{"compound": "Sc2FeC2", "space_group": "C2/m", "method": "r²SCAN", "mean distance from the Fe site to its 3 nearest neighbours [Å]": 1.882}